free-standing (100)-oriented anatase TiO2 film (I41/amd, 8 cation layers thick), 2×1 cell, with 4 × (O replaced by 2 F) on each face per 72 Å² cell / PBEsol on r²SCAN+rVV10 geometries (remark: not checked against measurements; these methods wrongly put other TiO2 phases below rutile) / energy relative to the bulk rutile (P42/mnm) phase and free HF and H2O at 0 K -217.2 meV per cation / E_bulk(parent crystal) − E_bulk(rutile, P42/mnm) -63.4 meV per cation